Within ωB97M-V//ωB97X-D3(BJ), gas-phase WSCl4 fragmenting into WSCl3 and atomic chlorine (remark: not checked against measurements) is found to have a bond dissociation energy at 0 K of 2.76 eV.